Calculated properties

Within DFT (PBEsol), a single W adatom on Rh(110) (remark: the same calculation in r2SCAN+rVV10 missed its lab check on barriers; the adatom is metastable, as it's lower once it enters or rearranges the surface) is found to have a hopping barrier in the direction with the second-lowest diffusion barrier of 2.413 eV and an E$_{exch}$, barrier for swapping with a top-layer atom of 0.453 eV.

Within r2SCAN+rVV10, one S atom on an unsupported monolayer of h-BN perforated by a six-atom, one-ring pore with 6 singly H-capped rim atoms (remark: barely checked against measurements; a lower state that displaces an atom of the sheet isn't counted) is found to have an E(host) + E(free atom) − E(host + atom) at the lowest-energy site of 1.09 eV and a deepest-site energy referenced to an adatom on the defect-free sheet of -0.34 eV.

Within r2SCAN meta-GGA, an O atom (bonded to 1 Ga and 3 Zn; 2.54 Å from the defect) at interstitial H (charge -1; as H on metal; nearest metals Zn at 1.6 Å, Ga at 1.8 Å, Zn at 2.4 Å, Ga at 3.0 Å and Zn at 3.1 Å) in amorphous oxide of Ga and Zn in the atomic ratio 1:1 (remark: not checked against measurements; a learned potential made the glass; usually not the lowest form at this charge; without the cell's charged background, about 0.2 eV higher per unit of positive charge; with the core hole its sign may differ) is found to have an initial-state O 1s core-level binding energy shift relative to the O average in the defect-free film of -0.18 eV and an O 1s binding energy shift without final-state effects, relative to the same atom in the absence of the defect of -0.38 eV.

the originally adsorbate-free (001) facet of anatase TiO$_{2}$ after an uptake of 1.6 HF per nm² (1.28 nm² supercell) was studied in r2SCAN+rVV10 (remark: a rebuilt layer, which a real surface needn't reach; the starting surface has a lower form), where its mean net atomic charge (Bader) before modification, surface Ti that gains 1 added F neighbours equals 2.29 e, its mean net atomic charge (Bader) after modification, surface Ti with 1 added F neighbours equals 2.34 e, its mean Ti–O back-bond length before modification, for back bonds that stay intact, surface Ti bonded to 1 of the added F equals 1.884 Å and its avg. Ti-O back bond length, modified surface, intact bonds, surface Ti with 1 added F equals 1.910 Å.

Within r2SCAN meta-GGA, a substrate-free layer, 0.83 nm thick, parallel to the (101) plane of Al$_{3}$Zr (space group No. 139) (D023, 17 atomic planes, Al on top and bottom, termination cut 0.49 Å over the next Al layer, 300 K, j ∥ [010]) (remark: not checked against measurements) is found to have a ballistic-limit G/W (chemical potential shift Δμ = -0.2 eV) of 4.22 G₀/nm, a ballistic-limit G/W (chemical potential shift Δμ = -0.1 eV) of 4.18 G₀/nm, a ballistic-limit G/W (chemical potential shift Δμ = +0.1 eV) of 3.98 G₀/nm and a ballistic-limit G/W (chemical potential shift Δμ = +0.2 eV) of 4.30 G₀/nm.

Within r2SCAN+rVV10, an O atom (bonded to C and Ti) of intact adsorbed Ti(OMe)4 on bare Ir(111) (coverage 0.98 per nm²) is found to have a bonded O–C distance of 1.41 Å, a bonded O–Ti distance of 1.80 Å and a perpendicular height above the outermost heavy atom of the adsorbate-free substrate of 3.6 Å.

a free-standing (112) film of 8 cation layers cut from tetragonal (P42/nmc) HfO2 (indexed on a 3.6 × 3.6 × 5.2 Å cell, with 2 H2O taken up on each face per 36 Å² cell) was studied in r2SCAN+rVV10 (remark: not checked against measurements; the bare film is only metastable; it may have no barrier to the lower form; sensitive to the arrangement of H; only metastable), where its change in ionization potential relative to the bare film (from the bulk VBM, averaged over both surfaces) equals 0.69 eV.

Within r2SCAN+rVV10, h-BN monolayer, free-standing, with a 21.8° tilt grain boundary of 5- and 7-membered rings with like-atom N-N bonds, and one Sr atom (at the first-order saddle point of the penetration path) is found to have an E$_{def}$(sheet) of 9.93 eV.

A Cl atom (bonded to Ga of the surface) of reacted Cl2 (split into Cl (on N) and Cl (on Ga)) on bare GaN (10-10) substrate (adsorbed at an areal density of 1.01/nm²) was studied in HSE06 ΔSCF on r2SCAN+rVV10 geometries (remark: not checked against measurements; other products may be lower), where its ΔBE(Cl 2p3/2) vs. Cl bonded to Cl in Cl$_{2}$(g) equals -4.54 eV.

An Al atom (in CH3AlCl2; bonded to C and 2 Cl, and to 2 Si and 2 Ti of the surface) of reacted AlMeCl2 (inserted into a surface bond) on pristine (001) facet of C54-type TiSi$_{2}$ (adsorbed at an areal density of 0.64/nm²) was studied in r2SCAN+rVV10 (remark: the thin slab distorts; the surface is metastable, as it has a lower form; other products may be lower), where its bonded Al–C distance equals 2.07 Å, its Al-Cl bond length (min) equals 2.32 Å, its largest bonded Al–Cl distance equals 2.36 Å, its shortest Al–Si_surf bond distance equals 2.59 Å, its Al-Si bond length to surface (max) equals 2.66 Å and its shortest Al–Ti_surf bond distance equals 2.77 Å.

Within HSE06 hybrid DFT, a complex of a N antisite on the B site and a vacant B site (NB–VB) in h-BN (at the measured lattice, charge +1, spin 1, about C2v symmetry, nucleus: B with 3 N at 1.47 to 1.48 Å, 2.46 Å from the atom with the most spin) is found to have a nuclear quadrupole coupling constant of ¹¹B of 3.22 MHz, an asymmetry of the EFG tensor of 0.17, a N↑ − N↓ in the atom's Voronoi cell of 0.060 electrons, a N$_{s}$↑ − N$_{s}$↓ in the atom's PAW sphere of 0.001 electrons and a p-orbital spin population in the atom's PAW sphere of 0.030 electrons.

The Pt interstitial ($\mathrm{Pt_{i}}$) in ZrC (space group No. 225) was studied in PBEsol on r2SCAN geometries (remark: not checked against measurements; it pushes an atom of C off its site), where its solution energy of Pt relative to bulk Pt equals 5.83 eV.